Formula & Space group & Case & Functional & Remark & Isotropic ⁶⁹Ga hyperfine coupling a [MHz] & Axial ⁶⁹Ga hyperfine coupling b (A∥ = a + 2b) [MHz] \\
\hline
GaN & - & Ge replacing N (Ge$_\text{N}$), charge +2, spin 3/2, about C3v symmetry, nucleus: Ga with 3 N at 1.90 Å and 1 Ge at 2.41 Å, 2.41 Å from the atom with the most spin & PBEsol on HSE06 geometries & the isotropic part lacks core polarization & -31.2 & 14.3 \\
β-Ga$_2$O$_3$ & - & N–C complex (N$_\text{O}$–C$_\text{O}$), charge 0, spin 1/2, on the O site with 3 Ga at a mean 1.87 Å and the O site with 3 Ga at a mean 1.87 Å, about Cs symmetry, nucleus: Ga with 3 O at 1.83 to 1.86 Å and 1 C at 2.05 Å, 2.05 Å from the atom with the most spin, mean of 2 alike & DD-PBE0 on HSE06 geometries & this charge is never the stable one; the isotropic part lacks core polarization & 410 & 35.2 \\
InGaZnO$_4$ & P2/m & F at an interstitial site (F$_\text{i}$), Ga and Zn ordered in rows, charge 0, spin 1/2, about Cs symmetry, nucleus: Ga with 5 O at 1.90 to 2.00 Å, 2.0 Å from the atom with the most spin & r2SCAN on HSE06 geometries & the isotropic part lacks core polarization; in a test radical the isotropic part was over 25% off the all-electron value & -101 & -2.20 \\